Computed values

[r2SCAN] Sc2O in Fd-3m: volume = 15.5 Å³/atom
[r2SCAN+rVV10] (112̄1)-oriented Sc₃Tc surface in P6₃/mmc: work function = 3.25 eV
[HSE06] BeAs2 in I4122: calculated least direct gap = 1.54 eV
[r2SCAN+rVV10] YZr2Sn in Cmcm: formation energy = -0.56 eV/atom
[r2SCANh] ordered Ge₀.₇₅Si₀.₂₅ in P4̄m2 (remark: without LO-TO splitting): highest zone-center phonon = 410 cm-1
[perturbation theory (r2SCAN)] Mg₃Te₂Se in Cc: electronic permittivity, as AMSET was given it = 4.8
[r2SCAN+rVV10] Sc5Sb4Se in Immm: volume = 24.2 Å³/atom
[B3LYP] chalcopyrite LiAlTe₂: electronic permittivity = 5.38, lowest optical vibration at Γ = 60 cm⁻¹, highest vibration at Γ, with the longitudinal shift = 341 cm⁻¹
[r2SCAN] Mg2CoTa2O8 in C2/c: bulk modulus = 157 GPa
[r2SCAN+U] Cr₂P₄O₁₃ in P2₁/c: formation energy = -2.44 eV/atom
[r2SCAN] MoCr2B4 in Immm: bulk modulus = 253 GPa
[r2SCAN] (170)-oriented SrPdIn₂ surface in Cmcm: surface energy = 0.73 J/m2
[r2SCAN] RbAu3In4 in P4/mmm, (101) surface: surface energy = 0.51 J/m2
[r2SCAN] (11̄1)-oriented Ni₇PtGe₈ surface in P1̄, spin-paired calculation: surface energy = 1.41 J/m2
[r2SCAN] Zr3ZnB in Cmcm: resistivity at 300 K of a square wire 8 nm wide in r2SCAN, with any correction for spin-orbit coupling = 60.1 μΩ cm, Drude lifetime of the electrons at 300 K in r2SCAN, with any correction for spin-orbit coupling = 8.8 fs, phonon-limited resistivity at 77 K by Ziman's formula in r2SCAN, with any correction for spin-orbit coupling = 14.37 μΩ cm, plasma energy in r2SCAN, with any correction for spin-orbit coupling = 2.56 eV, rise of the phonon-limited resistivity with temperature at 300 K in r2SCAN, with any correction for spin-orbit coupling = 0.367 % per K, ratio of the highest to the lowest resistivity by direction = 2.82
[r2SCAN+U] rutile CoF₂: free path beyond which half of the heat is carried at 300 K by the Boltzmann equation in r2SCAN+U = 16.1 nm, share of the heat-carrying phonons' scattering that is by four-phonon collisions at 300 K by the Boltzmann equation in r2SCAN+U = 13.2 %